Simulation summary

## amorphous InGaZnO4 of low density (5.24 g/cm³), Zn atom (bonded to 4 O; to 5 O without the defect; 2.91 Å from the defect) at an O vacancy holding two H (charge +2; as one H on metal and a hydroxyl; the missing O was bonded to 2 In and 2 Zn; nearest metals In at 2.0 Å, In at 2.2 Å, Zn at 2.2 Å, Zn at 2.3 Å and Ga at 3.4 Å)
HSE06 on r2SCAN geometries results
remark: such values missed their lab check; a learned potential made the glass
⁶⁷Zn C_Q: -25.5 MHz